Computed values

Calculations on Al3Cu2Ca in P6/mmm with r2SCAN+rVV10 yield a Ca EFG Vzz of 1.42 10²¹ V/m², a calcium quadrupole asymmetry parameter of 0.00, a highest ⁴³Ca zero-field quadrupole resonance frequency of 0.30 MHz and a CQ(⁴³Ca) of 1.40 MHz.
Calculations on CaLiSb in P4/nmm with r2SCAN+rVV10 yield a Ca EFG Vzz of 1.33 10²¹ V/m², a calcium quadrupole asymmetry parameter of 0.00, a highest ⁴³Ca zero-field quadrupole resonance frequency of 0.28 MHz and a CQ(⁴³Ca) of 1.31 MHz.